Simulation summary

With PW91, we obtain for a neutral S vacancy (6-fold site) in V3S4 (P63/m) (28-atom cell, S-rich) (remark: doubtful: it includes the strain energy of another functional's geometry) a defect formation energy of 2.54 eV. Calculations on a neutral magnesium vacancy (V$_{Mg}$) in rock-salt MgO (32-atom supercell, O-rich conditions) with LAK (remark: doubtful: it includes the strain energy of another functional's geometry) yield a defect formation energy of 3.00 eV. Calculations on a neutral magnesium-on-platinum antisite (Mg$_{Pt}$) in PtMg$_{2}$Li (R$\bar{3}$m, rhombohedral) (32-atom supercell at +2% equibiaxial strain parallel to (111), pure elements as reservoirs) with WC yield a defect formation energy of 2.57 eV. Calculations on a neutral aluminum vacancy (V$_{Al}$) in α-AlCaF$_{5}$ (C2/c, monoclinic) (28-atom cell, μ$_{i}$ = μ$_{i}$(pure element)) with SevenNet-l3i5 (machine-learned potential) yield a defect formation energy of 16.21 eV.